First-principles data

Mo(110)-(2×1)-O (θ = 1/2, 3-fold hollow sites), surface Mo atom (bonded to O and 10 Mo, and to Cl of the adsorbate; 1.1 Å below the adsorbate-free surface's top heavy atom; one of 4 alike) beside reacted TiCl4 (split into Cl2Ti (on Mo and O) and 2 × Cl (on Mo)), 0.89 nm⁻² coverage
functional: PBEsol ΔSCF on r2SCAN+rVV10 geometries
remark: its lab check passed, but had no case like this; other products may be lower
Mo 3d5/2 binding energy (referenced to the Fermi level, calibrated to one measured line): 228.11 eV
binding energy offset of the molybdenum 3d5/2 photoemission peak from the substrate's own peak: 0.22 eV